{"formula": "InGaZnO4 in the amorphous phase", "case": "O atom (neighbours Zn at 2.01 Å (which has 4 O), In at 2.12 Å (5 O), In at 2.15 Å (5 O), Ga at 2.19 Å (4 O); 3.83 Å from the defect) at an O vacancy holding one H (charge -1; as H on metal; the missing O was bonded to 2 In and 1 Zn; nearest metals In at 1.8 Å, In at 1.9 Å, Zn at 2.2 Å, Ga at 2.8 Å and Ga at 3.0 Å)", "xc": "r²SCAN", "remark": "not checked against measurements; a learned potential made the glass; the structure isn't a minimum in HSE06; it may ionize in a larger cell; metals trap two of the electrons, and in HSE06 such forms are almost never as stable as charge +1; without the cell's charged background, about 0.2 eV higher per unit of positive charge; with the core hole its sign may differ", "O 1s binding energy shift without final-state effects, relative to the O average in the defect-free film [eV]": 0.01, "initial-state chemical shift of the O 1s XPS binding energy from the same atom's defect-free value [eV]": -0.44}
{"formula": "amorphous Ga-Zn mixed oxide with a molar Ga-to-Zn ratio of 2:1", "case": "O atom (bonded to 3 Ga; 3.70 Å from the defect) at an O vacancy (charge +2; the missing O was bonded to 2 Ga and 2 Zn; nearest metals Ga at 2.2 Å, Zn at 2.4 Å, Ga at 2.4 Å, Zn at 2.7 Å and Zn at 2.8 Å)", "xc": "LAK on r²SCAN geometries", "remark": "such values missed their lab check; a learned potential made the glass", "C_Q (e²qQ/h) of ¹⁷O [MHz]": 5.07}
{"formula": "amorphous In-Ga oxide (In:Ga = 3:1)", "case": "O atom (bonded to 2 In and 1 Ga; 3.65 Å from the defect) at an O vacancy (charge +2; the missing O was bonded to 3 In; nearest metals In at 2.5 Å, In at 2.6 Å, In at 2.9 Å, Ga at 3.1 Å and In at 3.2 Å)", "xc": "r²SCAN", "remark": "not checked against measurements; a learned potential made the glass; includes a lasting rearrangement of the glass; without the cell's charged background, about 0.2 eV higher per unit of positive charge; with the core hole its sign may differ", "O 1s binding energy shift without final-state effects, relative to the O average in the defect-free film [eV]": 0.53, "initial-state chemical shift of the O 1s XPS binding energy from the same atom's defect-free value [eV]": 0.01}
{"formula": "amorphous Ga-Zn mixed oxide with a molar Ga-to-Zn ratio of 1:1", "case": "Ga atom (bonded to 4 O; 3.06 Å from the defect) at an O vacancy (charge +2; the missing O was bonded to 1 Ga and 2 Zn; nearest metals Zn at 2.5 Å, Zn at 2.5 Å, Ga at 2.8 Å, Ga at 3.1 Å and Ga at 3.4 Å)", "xc": "LAK on r²SCAN geometries", "remark": "such values missed their lab check; a learned potential made the glass; includes a lasting rearrangement of the glass", "gallium-71 quadrupolar coupling C_Q [MHz]": -18.4}
{"formula": "CCCHCO(ads) on Rh(100)", "xc": "rev-vdW-DF2", "adsorbate net charge from Bader charge analysis [e]": -0.75, "ΔΦ upon adsorption (1 adsorbate per 1.16 nm²) [eV]": 0.08, "wavenumber of the stiffest harmonic adsorbate mode [cm-1]": 3033}
{"formula": "Ge(001)-2×1 with adsorbed H on all spectator sites", "case": "band of the antisymmetric deformation of GeH3 bonded to Ge (4 modes per cell) at the reacting site after the step Ge2H6(g) → GeH3* + GeH3* (at the two atoms of one dimer (bare Ge and bare Ge)), 2.6 nm² cell", "xc": "PBEsol", "remark": "the product may have lower forms", "intensity-weighted ⟨ν̃_harm⟩ [cm-1]": 840}
{"formula": "SiO2 (amorphous, OH coverage 4.1 nm⁻²)", "case": "reaction (O)2SiH(NMe2)* + H2O → (O)2SiH(OH)* + HNMe2 (co-reactant's ligand exchange; following O-H* + SiH(NMe2)3 → O-SiH(NMe2)2* + HNMe2 and then O-H* + O-SiH(NMe2)2* → (O)2SiH(NMe2)* + HNMe2; the grafted Si is bonded to two O of the surface), 1.45 nm² cell", "xc": "transition-state theory on HSE06-D3(BJ)//r²SCAN+rVV10 with a ωB97M-V cluster correction", "remark": "r2SCAN+rVV10 missed its lab check on barriers; one patch of a glass that a learned potential made", "log10 k for the surface reaction of the adsorbed reactant (k in s⁻¹, 300 °C)": 5.6, "log10 k for the surface reaction of the adsorbed reactant (k in s⁻¹, 400 °C)": 6.5}
{"formula": "cubic C", "sg": "Fd-3m, cubic", "case": "S-Mg pair (S_C–Mg_C), charge -1, spin 1/2, about Cs symmetry, nucleus: C with 3 C at 1.47 to 1.52 Å and 1 Mg at 1.80 Å, 2.61 Å from the atom with the most spin", "xc": "HSE06", "remark": "this charge is never the stable one; probably depends on the cell's size", "carbon-13 contact hyperfine coupling [MHz]": 25.0, "dipolar part of the ¹³C hyperfine interaction, (A∥ − A_iso)/2 [MHz]": 2.25, "integrated spin magnetization in the atom's Voronoi volume [electrons]": 0.028, "s-orbital spin population in the atom's PAW sphere [electrons]": 0.003, "l = 1 component of the spin population in the atom's PAW sphere [electrons]": 0.010}